Calculated properties

r2SCAN+SOC run on orthorhombic GaAl3As3Sb (Amm2), Cd at the Al position (next to 2 As and 2 Sb), 1 out of 12 (remark: doubtful) finished: substitutional energy = 1.24 eV